Calculated properties

Crystal; Case; Method; Remark; Substitution energy [eV]
CdI2-type silicon disulfide; substitutional molybdenum on the silicon site, on 1 of 9 sublattice sites; PET-OMat-S (machine-learned potential); doubtful: it includes the strain energy of another functional's geometry; 0.9